First-principles data

Calculations on the reaction O-H* + Ru(tmm)(CO)3 → O-Ru(CO)3(tmm·H)* (Ru(tmm)(CO)3 = tricarbonyl(trimethylenemethane)ruthenium) at a full inhibitor layer of octylphosphonic acid (bound by OctPO3H2 + OH* → PC8H18O3* + H2O; 0.7 per nm²) on methylated amorphous SiO2 (a model of SiOCH), with 2.8 Si-CH3 and 1.4 OH per nm² (1.45 nm² cell, gas at 10 Pa) with transition-state theory on optB88-vdW//r2SCAN+rVV10 (remark: not checked against measurements; one patch of a glass that a learned potential made; the product can fall back, so it assumes a further step that takes 1 s; the slab may have a lower form; with estimated vibrations) yield a common logarithm of the net per-site reaction rate in s⁻¹ at 150 °C, competition from other reactions ignored of -23.3, a common logarithm of the net per-site reaction rate in s⁻¹ at 250 °C, competition from other reactions ignored of -21.5 and a common logarithm of the net per-site reaction rate in s⁻¹ at 350 °C, competition from other reactions ignored of -20.3.
Calculations on the reaction [C2H3O2]* + HfCp2Cl2 → Cl* + [C2H3O2]Hf(C5H5)2Cl (HfCp2Cl2 = dichlorobis(cyclopentadienyl)hafnium) at a full inhibitor layer of acetic acid (bound by AcOH + NH2* → C2H3O2* + NH3; 4.3 per nm²), less one molecule per cell, on non-crystalline Si₃N₄ with 4.3 surface NH₂ and 4.3 surface NH per square nanometer (in-plane cell area 1.16 nm², pressure of the gas 10 Pa) with transition-state theory on r2SCAN+rVV10 (remark: not checked against measurements; its edge-sharing tetrahedra may be unusually reactive; one patch of a glass that a learned potential made; the slab has a lower form; with estimated vibrations) yield a common logarithm of the net per-site reaction rate in s⁻¹ at 150 °C, competition from other reactions ignored of -22.0, a common logarithm of the net per-site reaction rate in s⁻¹ at 250 °C, competition from other reactions ignored of -18.3 and a common logarithm of the net per-site reaction rate in s⁻¹ at 350 °C, competition from other reactions ignored of -15.8.
With transition-state theory on optB88-vdW//r2SCAN+rVV10, we obtain for the reaction [C5HF6O2]* + Mo(CO)6 → [C5HF6O2]Mo(CO)5* + CO at a full inhibitor layer of hexafluoroacetylacetone (enol) (bound by Hhfac + OH* → C5HO2F6* + H2O; 2.7 per nm²) on amorphous Al₂O₃ with 7.2 OH/nm² (in-plane cell area 1.11 nm², pressure of the gas 10 Pa) (remark: not checked against measurements; from a constrained structure, not a true saddle; one patch of a glass that a learned potential made; the slab has a lower form; with estimated vibrations) a common logarithm of the net per-site reaction rate in s⁻¹ at 150 °C, competition from other reactions ignored of -16.5, a common logarithm of the net per-site reaction rate in s⁻¹ at 250 °C, competition from other reactions ignored of -13.4 and a common logarithm of the net per-site reaction rate in s⁻¹ at 350 °C, competition from other reactions ignored of -11.3.
Calculations on the reaction RuO4 → RuO3* + O* at a full inhibitor layer of benzotriazole (bound by benzotriazole → C6H5N3*; 1.9 per nm²), less one molecule per cell, on bare Ru(0001) (1.57 nm² cell, gas at 10 Pa) with transition-state theory on optB88-vdW//r2SCAN+rVV10 (remark: not checked against measurements; from a constrained structure, not a true saddle; its electronic state is in doubt; with estimated vibrations) yield a common logarithm of the net per-site reaction rate in s⁻¹ at 150 °C, competition from other reactions ignored of 4.3, a common logarithm of the net per-site reaction rate in s⁻¹ at 250 °C, competition from other reactions ignored of 4.2 and a common logarithm of the net per-site reaction rate in s⁻¹ at 350 °C, competition from other reactions ignored of 4.1.